Within r2SCAN, In2Eu (Imma) (remark: doubtful: it includes the strain energy of another functional's geometry) is found to have an E_form of -0.61 eV atom⁻¹.